MnAuAg [I4mm], (100) surface, 6.6 Å film by HSE06 → net magnetic moment 1.6 μB/atom
(100)-oriented Co3Pd surface [I4/mmm, tetragonal], slab thickness = 7.2 Å by LDA → net magnetic moment 1.4 μB/atom
ZrMoO4 [I4_1/amd, tetragonal] by PBEsol → net magnetic moment 0.3 μB/atom
NaCl-type TmSb by HSEsol → net magnetic moment 0.7 μB/atom
ordered Sr0.5Ca0.5RuPb2O6 [P-1, triclinic] by HSE06 → net magnetic moment 0.2 μB/atom
(100)-oriented TiFe2Al5 surface [I4/mmm, tetragonal], slab thickness = 7.8 Å by HSE06 → net magnetic moment 0.7 μB/atom
(311)-oriented L12 Ni3Fe surface, slab thickness = 4.2 Å by HSE06 (remark: doubtful: the run may have ended in a false, metastable or unconverged electronic or spin state) → net magnetic moment 1.5 μB/atom
Nb2CoNi3 [P6_3/mmc, hexagonal] by PBEsol → net magnetic moment 0.1 μB/atom